Computed values

Sc4CS3 (space group I4/mmm), selenium on the sulfur site (site 2 of 2), substituted fraction x = 1/12; PET-MAD-S 1.6 (machine-learned potential); substitutional energy: 0.91 eV